DFT results

Crystal	Space group	Functional	Average DOS within approximately ±0.4 eV of the Fermi level [states/eV per atom]
Pt3Pd4Au	C2/m	r2SCAN+SOC	1.324